When the polar Pca2₁ phase of ZrO2 with 6.25 cat.% Sc and compensating vacancies on 1.56% of O sites ((001) film, +2% biaxial strain, one Zr30Sc2O63 SQS) is calculated with r2SCAN+rVV10, the effective coordination number of scandium is 6.0, the average first-shell bond length of Sc is 2.147 Å, the effective coordination number of zirconium is 6.5, the average first-shell bond length of Zr is 2.153 Å, the effective coordination number of oxygen is 3.3 and the average first-shell bond length of O is 2.153 Å. We ran r2SCAN+rVV10 on polar orthorhombic (Pca21) Hf0.5Zr0.5O2 with Sc on 6.25% of the cation sites and compensating vacancies on 1.56% of the O sites (clamped to the polar phase's (001) plane at -3% biaxial strain, in its own lowest orientation, one quasi-random Hf15Zr15Sc2O63 cell) and found that its effective coordination number of scandium is 6.2, its average first-shell bond length of Sc is 2.127 Å, its effective coordination number of hafnium is 6.7, its average first-shell bond length of Hf is 2.120 Å, its effective coordination number of zirconium is 6.7 and its average first-shell bond length of Zr is 2.132 Å.